Computed values

crystal & symmetry & system & method & remark & result \\
\hline
Mo2 N1 & I41/amd, #141 & r²SCAN geometry & r²SCAN + Boltzmann transport with a constant relaxation time & this method missed its lab check on Hall coefficients for a constant mean free path; the lattice has imaginary phonons at 295 K in one or more functionals & ordinary weak-field Hall coefficient at 295 K (negative if electron-like) (field along a) -1.04 ×10⁻¹⁰ m³/C; ordinary weak-field Hall coefficient at 295 K (negative if electron-like) (field along c) -1.19 ×10⁻¹⁰ m³/C; ordinary weak-field Hall coefficient at 295 K (negative if electron-like) (averaged over directions) -1.08 ×10⁻¹⁰ m³/C \\
β-MoB & Cmcm, #63 & relaxed using the r2SCAN functional, c the shortest axis and b the longest & LAK + Boltzmann transport with a constant mean free path & the same calculation in r2SCAN missed its lab check & ordinary weak-field Hall coefficient at 295 K (negative if electron-like) (field along a) -0.575 ×10⁻¹⁰ m³/C; ordinary weak-field Hall coefficient at 295 K (negative if electron-like) (field along b) -0.580 ×10⁻¹⁰ m³/C; ordinary weak-field Hall coefficient at 295 K (negative if electron-like) (field along c) -1.22 ×10⁻¹⁰ m³/C; ordinary weak-field Hall coefficient at 295 K (negative if electron-like) (averaged over directions) -0.791 ×10⁻¹⁰ m³/C \\
Au5 K3 Tl1 & Imma, #74 & at the r2SCAN equilibrium geometry, lattice constants ordered a < c < b & r²SCAN + Boltzmann transport with a constant relaxation time & this method missed its lab check on Hall coefficients for a constant mean free path & ordinary weak-field Hall coefficient at 295 K (negative if electron-like) (field along a) -15.3 ×10⁻¹⁰ m³/C; ordinary weak-field Hall coefficient at 295 K (negative if electron-like) (field along b) -11.4 ×10⁻¹⁰ m³/C; ordinary weak-field Hall coefficient at 295 K (negative if electron-like) (field along c) -1.43 ×10⁻¹⁰ m³/C; ordinary weak-field Hall coefficient at 295 K (negative if electron-like) (averaged over directions) -9.38 ×10⁻¹⁰ m³/C \\
Hf3 Ni7 & P-1, #2 & r2SCAN-optimized geometry with lattice parameters a < b < c & HSE06 + Boltzmann transport with a constant mean free path & the same calculation in r2SCAN missed its lab check & ordinary weak-field Hall coefficient at 295 K (negative if electron-like) (averaged over directions) 1.13 ×10⁻¹⁰ m³/C \\
Ge2 Ni2 Y1 & I4/mmm, #139 & r²SCAN geometry & HSE06 + Boltzmann transport with a constant relaxation time & the same calculation in r2SCAN missed its lab check on Hall coefficients for a constant mean free path & ordinary weak-field Hall coefficient at 295 K (negative if electron-like) (field along a) 1.91 ×10⁻¹⁰ m³/C; ordinary weak-field Hall coefficient at 295 K (negative if electron-like) (field along c) -0.985 ×10⁻¹⁰ m³/C; ordinary weak-field Hall coefficient at 295 K (negative if electron-like) (averaged over directions) 0.948 ×10⁻¹⁰ m³/C \\
β′-AgZn & - & r²SCAN geometry & r²SCAN + spin-orbit coupling + Boltzmann transport with a constant mean free path & the same calculation in r2SCAN missed its lab check; the mean Hall coefficient's sign depends on the scattering that is assumed & ordinary weak-field Hall coefficient at 295 K (negative if electron-like) 0.483 ×10⁻¹⁰ m³/C \\
Co1 Hf2 P1 & P21/m, #11 & relaxed using the r2SCAN functional, b the shortest axis and c the longest & r²SCAN + spin-orbit coupling + Boltzmann transport with a constant mean free path & the same calculation in r2SCAN missed its lab check & ordinary weak-field Hall coefficient at 295 K (negative if electron-like) (averaged over directions) 0.411 ×10⁻¹⁰ m³/C \\
Cu1 Hf5 Sb3 & P63/mcm, #193 & r²SCAN geometry & r²SCAN + spin-orbit coupling + Boltzmann transport with a constant mean free path & the same calculation in r2SCAN missed its lab check; so anisotropic that a polycrystal's value can lie far from the mean & ordinary weak-field Hall coefficient at 295 K (negative if electron-like) (field along a) 2.57 ×10⁻¹⁰ m³/C; ordinary weak-field Hall coefficient at 295 K (negative if electron-like) (field along c) -24.4 ×10⁻¹⁰ m³/C; ordinary weak-field Hall coefficient at 295 K (negative if electron-like) (averaged over directions) -6.43 ×10⁻¹⁰ m³/C \\
B6 Y1 & Pm-3m, #221 & r²SCAN geometry & r²SCAN + Boltzmann transport with a constant relaxation time & this method missed its lab check on Hall coefficients for a constant mean free path & ordinary weak-field Hall coefficient at 295 K (negative if electron-like) -3.80 ×10⁻¹⁰ m³/C \\
Ga9 Rh2 & P21/c, #14 & relaxed using the r2SCAN functional, b the shortest axis and c the longest & r²SCAN + spin-orbit coupling + Boltzmann transport with a constant relaxation time & the same calculation in r2SCAN missed its lab check on Hall coefficients for a constant mean free path & ordinary weak-field Hall coefficient at 295 K (negative if electron-like) (averaged over directions) 2.18 ×10⁻¹⁰ m³/C \\
Co1 La1 Si3 & I4mm, #107 & r²SCAN geometry & PBEsol + Boltzmann transport with a constant mean free path & the same calculation in r2SCAN missed its lab check & ordinary weak-field Hall coefficient at 295 K (negative if electron-like) (field along a) 0.357 ×10⁻¹⁰ m³/C; ordinary weak-field Hall coefficient at 295 K (negative if electron-like) (field along c) 1.35 ×10⁻¹⁰ m³/C; ordinary weak-field Hall coefficient at 295 K (negative if electron-like) (averaged over directions) 0.689 ×10⁻¹⁰ m³/C \\
PdGa & P213 & r2SCAN structure & r²SCAN + spin-orbit coupling + Boltzmann transport with a constant relaxation time & the same calculation in r2SCAN missed its lab check on Hall coefficients for a constant mean free path & ordinary weak-field Hall coefficient at 295 K (negative if electron-like) 3.50 ×10⁻¹⁰ m³/C \\
Al2 Si2 Sr1 & P-3m1, #164 & r²SCAN geometry & PBEsol + Boltzmann transport with a constant relaxation time & the same calculation in r2SCAN missed its lab check on Hall coefficients for a constant mean free path; the mean Hall coefficient's sign depends on the scattering that is assumed; so anisotropic that a polycrystal's value can lie far from the mean & ordinary weak-field Hall coefficient at 295 K (negative if electron-like) (field along a) -11.3 ×10⁻¹⁰ m³/C; ordinary weak-field Hall coefficient at 295 K (negative if electron-like) (field along c) -4.96 ×10⁻¹⁰ m³/C; ordinary weak-field Hall coefficient at 295 K (negative if electron-like) (averaged over directions) -9.17 ×10⁻¹⁰ m³/C \\
Cs & Im-3m, #229 & - & RPBE + Boltzmann transport with electron-phonon scattering & the same calculation in r2SCAN missed its lab check on Hall coefficients for a constant mean free path & ordinary weak-field Hall coefficient at 295 K (negative if electron-like) -7.80 ×10⁻¹⁰ m³/C; phonon-limited Hall mobility at 295 K 26 cm²/(V s) \\
primitive tetragonal YRh4B4 & - & r²SCAN geometry & r²SCAN + Boltzmann transport with a constant mean free path & this method missed its lab check & ordinary weak-field Hall coefficient at 295 K (negative if electron-like) (field along a) -0.136 ×10⁻¹⁰ m³/C; ordinary weak-field Hall coefficient at 295 K (negative if electron-like) (field along c) -3.53 ×10⁻¹⁰ m³/C; ordinary weak-field Hall coefficient at 295 K (negative if electron-like) (averaged over directions) -1.27 ×10⁻¹⁰ m³/C \\
mitrofanovite Pt3Te4 & R-3m, #166 & r²SCAN geometry & r²SCAN + Boltzmann transport with a constant relaxation time & this method missed its lab check on Hall coefficients for a constant mean free path; without dispersion, so weakly bound layers or chains may lie too far apart; so anisotropic that a polycrystal's value can lie far from the mean & ordinary weak-field Hall coefficient at 295 K (negative if electron-like) (field along a) 4.00 ×10⁻¹⁰ m³/C; ordinary weak-field Hall coefficient at 295 K (negative if electron-like) (field along c) 5.11 ×10⁻¹⁰ m³/C; ordinary weak-field Hall coefficient at 295 K (negative if electron-like) (averaged over directions) 4.37 ×10⁻¹⁰ m³/C \\
ZrSi2-type LuGe2 & - & relaxed using the r2SCAN functional, c the shortest axis and b the longest & PBEsol + Boltzmann transport with a constant mean free path & the same calculation in r2SCAN missed its lab check; so anisotropic that a polycrystal's value can lie far from the mean & ordinary weak-field Hall coefficient at 295 K (negative if electron-like) (field along a) 1.87 ×10⁻¹⁰ m³/C; ordinary weak-field Hall coefficient at 295 K (negative if electron-like) (field along b) 0.857 ×10⁻¹⁰ m³/C; ordinary weak-field Hall coefficient at 295 K (negative if electron-like) (field along c) 4.76 ×10⁻¹⁰ m³/C; ordinary weak-field Hall coefficient at 295 K (negative if electron-like) (averaged over directions) 2.50 ×10⁻¹⁰ m³/C \\
Lu2Au2In & P4/mbm & r2SCAN structure & LAK + Boltzmann transport with a constant mean free path & the same calculation in r2SCAN missed its lab check; so anisotropic that a polycrystal's value can lie far from the mean & ordinary weak-field Hall coefficient at 295 K (negative if electron-like) (field along a) 3.03 ×10⁻¹⁰ m³/C; ordinary weak-field Hall coefficient at 295 K (negative if electron-like) (field along c) -3.01 ×10⁻¹⁰ m³/C; ordinary weak-field Hall coefficient at 295 K (negative if electron-like) (averaged over directions) 1.02 ×10⁻¹⁰ m³/C \\
Ba1 Pd5 & P6/mmm, #191 & r²SCAN geometry & HSE06 + Boltzmann transport with a constant mean free path & the same calculation in r2SCAN missed its lab check; a component's sign depends on the scattering that is assumed & ordinary weak-field Hall coefficient at 295 K (negative if electron-like) (field along a) 0.714 ×10⁻¹⁰ m³/C; ordinary weak-field Hall coefficient at 295 K (negative if electron-like) (field along c) 3.62 ×10⁻¹⁰ m³/C; ordinary weak-field Hall coefficient at 295 K (negative if electron-like) (averaged over directions) 1.68 ×10⁻¹⁰ m³/C \\
cubic Laves phase Al2La & Fd-3m & r2SCAN structure & LAK + Boltzmann transport with a constant mean free path & the same calculation in r2SCAN missed its lab check & ordinary weak-field Hall coefficient at 295 K (negative if electron-like) 5.14 ×10⁻¹⁰ m³/C \\
Zr3O & R32 & r2SCAN structure & r²SCAN + spin-orbit coupling + Boltzmann transport with a constant relaxation time & the same calculation in r2SCAN missed its lab check on Hall coefficients for a constant mean free path; so anisotropic that a polycrystal's value can lie far from the mean & ordinary weak-field Hall coefficient at 295 K (negative if electron-like) (field along a) -10.0 ×10⁻¹⁰ m³/C; ordinary weak-field Hall coefficient at 295 K (negative if electron-like) (field along c) 2.16 ×10⁻¹⁰ m³/C; ordinary weak-field Hall coefficient at 295 K (negative if electron-like) (averaged over directions) -5.97 ×10⁻¹⁰ m³/C \\
hexagonal NbSi2 & - & r²SCAN geometry & r²SCAN + Boltzmann transport with a constant relaxation time & this method missed its lab check on Hall coefficients for a constant mean free path; the mean Hall coefficient's sign depends on the scattering that is assumed & ordinary weak-field Hall coefficient at 295 K (negative if electron-like) (field along a) -2.08 ×10⁻¹⁰ m³/C; ordinary weak-field Hall coefficient at 295 K (negative if electron-like) (field along c) 3.05 ×10⁻¹⁰ m³/C; ordinary weak-field Hall coefficient at 295 K (negative if electron-like) (averaged over directions) -0.372 ×10⁻¹⁰ m³/C \\
Lu2Ir3Si5 & Ibam & r2SCAN structure, axes c < a < b & r²SCAN + spin-orbit coupling + Boltzmann transport with a constant mean free path & the same calculation in r2SCAN missed its lab check & ordinary weak-field Hall coefficient at 295 K (negative if electron-like) (field along a) 12.5 ×10⁻¹⁰ m³/C; ordinary weak-field Hall coefficient at 295 K (negative if electron-like) (field along b) -0.063 ×10⁻¹⁰ m³/C; ordinary weak-field Hall coefficient at 295 K (negative if electron-like) (field along c) 5.59 ×10⁻¹⁰ m³/C; ordinary weak-field Hall coefficient at 295 K (negative if electron-like) (averaged over directions) 6.01 ×10⁻¹⁰ m³/C \\
Al5 W1 & P6322, #182 & r²SCAN geometry & HSE06 + Boltzmann transport with a constant mean free path & the same calculation in r2SCAN missed its lab check & ordinary weak-field Hall coefficient at 295 K (negative if electron-like) (field along a) -4.90 ×10⁻¹⁰ m³/C; ordinary weak-field Hall coefficient at 295 K (negative if electron-like) (field along c) 0.071 ×10⁻¹⁰ m³/C; ordinary weak-field Hall coefficient at 295 K (negative if electron-like) (averaged over directions) -3.25 ×10⁻¹⁰ m³/C \\
As2 Ir2 La1 & P4/nmm, #129 & r²SCAN geometry & LAK + Boltzmann transport with a constant relaxation time & the same calculation in r2SCAN missed its lab check on Hall coefficients for a constant mean free path & ordinary weak-field Hall coefficient at 295 K (negative if electron-like) (field along a) 3.39 ×10⁻¹⁰ m³/C; ordinary weak-field Hall coefficient at 295 K (negative if electron-like) (field along c) 3.59 ×10⁻¹⁰ m³/C; ordinary weak-field Hall coefficient at 295 K (negative if electron-like) (averaged over directions) 3.46 ×10⁻¹⁰ m³/C \\
Au7 Rb4 Sn2 & R-3m, #166 & r²SCAN geometry & PBEsol + Boltzmann transport with a constant relaxation time & the same calculation in r2SCAN missed its lab check on Hall coefficients for a constant mean free path & ordinary weak-field Hall coefficient at 295 K (negative if electron-like) (field along a) -4.10 ×10⁻¹⁰ m³/C; ordinary weak-field Hall coefficient at 295 K (negative if electron-like) (field along c) -23.4 ×10⁻¹⁰ m³/C; ordinary weak-field Hall coefficient at 295 K (negative if electron-like) (averaged over directions) -10.5 ×10⁻¹⁰ m³/C \\
Cu1 Si2 Zr1 & P4/nmm, #129 & r²SCAN geometry & PBEsol + Boltzmann transport with a constant relaxation time & the same calculation in r2SCAN missed its lab check on Hall coefficients for a constant mean free path & ordinary weak-field Hall coefficient at 295 K (negative if electron-like) (field along a) 4.63 ×10⁻¹⁰ m³/C; ordinary weak-field Hall coefficient at 295 K (negative if electron-like) (field along c) 0.288 ×10⁻¹⁰ m³/C; ordinary weak-field Hall coefficient at 295 K (negative if electron-like) (averaged over directions) 3.19 ×10⁻¹⁰ m³/C \\
Pb5 Sc6 & Ibam, #72 & relaxed using the r2SCAN functional, c the shortest axis and b the longest & LAK + Boltzmann transport with a constant mean free path & the same calculation in r2SCAN missed its lab check; a component's sign depends on the scattering that is assumed & ordinary weak-field Hall coefficient at 295 K (negative if electron-like) (field along a) 11.1 ×10⁻¹⁰ m³/C; ordinary weak-field Hall coefficient at 295 K (negative if electron-like) (field along b) 9.24 ×10⁻¹⁰ m³/C; ordinary weak-field Hall coefficient at 295 K (negative if electron-like) (field along c) 2.57 ×10⁻¹⁰ m³/C; ordinary weak-field Hall coefficient at 295 K (negative if electron-like) (averaged over directions) 7.63 ×10⁻¹⁰ m³/C \\
La1 Ni1 Sb1 & P63/mmc, #194 & r²SCAN geometry & r²SCAN + spin-orbit coupling + Boltzmann transport with a constant mean free path & the same calculation in r2SCAN missed its lab check; the mean Hall coefficient's sign depends on the scattering that is assumed; so anisotropic that a polycrystal's value can lie far from the mean & ordinary weak-field Hall coefficient at 295 K (negative if electron-like) (field along a) -8.15 ×10⁻¹⁰ m³/C; ordinary weak-field Hall coefficient at 295 K (negative if electron-like) (field along c) -0.092 ×10⁻¹⁰ m³/C; ordinary weak-field Hall coefficient at 295 K (negative if electron-like) (averaged over directions) -5.46 ×10⁻¹⁰ m³/C \\
La1 Ni1 O1 P1 & P4/nmm, #129 & r²SCAN geometry & r²SCAN + Boltzmann transport with a constant mean free path & this method missed its lab check; a component's sign depends on the scattering that is assumed; the bands' parts of the mean Hall coefficient nearly cancel, so unequal scattering could change even its sign; so anisotropic that a polycrystal's value can lie far from the mean; numerically unsure, as it hardly conducts in one direction & ordinary weak-field Hall coefficient at 295 K (negative if electron-like) (field along a) 0.097 ×10⁻¹⁰ m³/C; ordinary weak-field Hall coefficient at 295 K (negative if electron-like) (field along c) -0.937 ×10⁻¹⁰ m³/C; ordinary weak-field Hall coefficient at 295 K (negative if electron-like) (averaged over directions) -0.248 ×10⁻¹⁰ m³/C \\
Al1 Ni2 V1 & Fm-3m, #225 & r²SCAN geometry & HSE06 + Boltzmann transport with a constant relaxation time & the same calculation in r2SCAN missed its lab check on Hall coefficients for a constant mean free path; the lattice has imaginary phonons at 295 K in one or more functionals & ordinary weak-field Hall coefficient at 295 K (negative if electron-like) 1.46 ×10⁻¹⁰ m³/C \\
CaAu2Ge2 & I4/mmm & r2SCAN structure & PBEsol + Boltzmann transport with a constant relaxation time & the same calculation in r2SCAN missed its lab check on Hall coefficients for a constant mean free path & ordinary weak-field Hall coefficient at 295 K (negative if electron-like) (field along a) 1.72 ×10⁻¹⁰ m³/C; ordinary weak-field Hall coefficient at 295 K (negative if electron-like) (field along c) -0.509 ×10⁻¹⁰ m³/C; ordinary weak-field Hall coefficient at 295 K (negative if electron-like) (averaged over directions) 0.976 ×10⁻¹⁰ m³/C \\